- tetragonal Al₂RuNi₂Te in P4/nmm: r2SCAN meta-GGA K0 51 GPa
- orthorhombic AlCd₂Pt₅Si₇ in Imm2: r2SCAN meta-GGA K0 146 GPa
- monoclinic Pt₄Fe₂Cr in C2/m: r2SCAN meta-GGA K0 215 GPa
- Pd2Tl2In in P-3m1: r2SCAN meta-GGA K0 78 GPa
- rhombohedral MgGe₃Se₆ in R3: r²SCAN+rVV10 K0 34 GPa
- tetragonal Lu₂LiI₃ in I4/mmm: r2SCAN meta-GGA K0 21 GPa
- triclinic W₁₆O₄₉ in P1: r2SCAN meta-GGA K0 44 GPa
- Ni5Fe4S4 in I4/m: r2SCAN meta-GGA K0 72 GPa
- orthorhombic La₃Si in Cmcm: r2SCAN meta-GGA K0 36 GPa
- tetragonal Sn₄Cd₄AgRh₄Li₃ in P-42m: r²SCAN+rVV10 K0 108 GPa
- Mg2Zn3Sb4O15 in P3c1: r2SCAN meta-GGA K0 188 GPa
- orthorhombic RhPd₂Te₂Se in Pnma: DFT (PBEsol) K0 127 GPa